DFT results

Formula, System, Functional, Remark, Result
a-In–Ga–Zn–O with cation ratio In:Ga:Zn = 3:1:2, "In atom (bonded to 6 O; 3.69 Å from the defect) at interstitial H (charge -1; as H on metal; nearest metals In at 1.7 Å, In at 3.1 Å, In at 3.3 Å, Ga at 3.6 Å and Zn at 3.7 Å)", r2SCAN meta-GGA, "such values missed their lab check, which had only other elements; a learned potential made the glass; usually not the lowest form at this charge", quadrupole coupling C_Q of ¹¹⁵In 224 MHz; field-gradient asymmetry η 0.82
C2H4* on Si-terminated TaSi2(10-12), -, optB88-vdW//rev-vdW-DF2, the same calculation in rev-vdW-DF2 missed its lab check, adsorption energy (negative if bound) -1.00 eV; formation energy (against CH4(g) and H2(g)) 1.31 eV
F-terminated α-quartz SiO2(0001) (9.7 F/nm²), "etch step (*O)2SiF2 + HF(g) + HF(g) → (*O)SiF3 + *OH + HF(g) (HF breaking the Si-O back bond, with a second HF as the proton's relay), in-plane cell area of 1.44 nm²", RPBE//r2SCAN+rVV10, not checked against measurements, "co-adsorption energy of both molecules before reaction (negative if bound) -0.12 eV; reaction energy (from the separated reactants to the separated products) 0.28 eV; reaction energy (from the separated reactants to the separated products, at the best site found) -0.08 eV; reaction energy (from the separated reactants to the adsorbed products, before desorption) 0.27 eV"
oxygen vacancy (V_O) close to the interface between amorphous HfO2 and amorphous In3GaZn2O8, "z = 2.5 Å into a-In3GaZn2O8 (z = 0 at interface 1), bonding neighbors: 3 In, 1 Zn", HSE06 hybrid DFT, one site in one model; one charge is only metastable; the glass itself may hold the carrier; a lower structure may be missing; this method missed its lab check, vertical level above valence band of amorphous In3GaZn2O8 (charge +1 to +2) 1.19 eV; relaxation energy after the vertical transition (charge +1 to +2) 1.23 eV; mass-weighted displacement ΔQ between the charge states (+2/+1) 8.9 amu^½ Å
"bare CoSi2(111), ending in a Si-Co-Si trilayer", "surface Co atom (bonded to 7 Si, and to Sn of the adsorbate; 0.4 Å below the adsorbate-free surface's top heavy atom) beside reacted Sn(NMe2)4 (split into C6H18N3Sn (on Co and Si) and C2H6N (on Si)), coverage 0.91 per nm²", r2SCAN+rVV10, other products may be lower, shortest bond length Co-Si 2.30 Å; longest bond length Co-Si 2.43 Å; bond length Co-Sn (to the adsorbate) 2.61 Å
an isolated pair of neutral Br atoms, "lowest electronic state found, head-on collision, by centre-of-mass energy", scalar-relativistic PBE0, not checked against measurements, distance of closest approach (at 1 eV) 1.835 Å; distance of closest approach (at 3 eV) 1.752 Å; distance of closest approach (at 10 eV) 1.591 Å; distance of closest approach (at 30 eV) 1.380 Å; distance of closest approach (at 100 eV) 1.105 Å; distance of closest approach (at 300 eV) 0.844 Å
substitutional C on one Si site 4.6 Å below the Si-terminated NiSi2(111) surface, structural relaxation displaces carbon from the site, r2SCAN+rVV10 on rescaled rev-vdW-DF2 geometries, "the same calculation in rev-vdW-DF2 missed its lab check on pure metals; a whole plane shifted sideways, so it may depend on the slab's size", "substitution energy (C taken from gaseous CH4 minus 2 H2, Si returned to solid Si) 5.32 eV"
Si-substituted Mo(100) (one host atom replaced in the top layer), -, r2SCAN+rVV10 on rescaled rev-vdW-DF2 geometries, the same calculation in rev-vdW-DF2 missed its lab check on pure metals, "substitution energy (Si taken from solid Si, Mo returned to solid Mo) -1.69 eV; segregation energy (from the like site 4.6 Å deep, negative if this site is favored) -1.59 eV"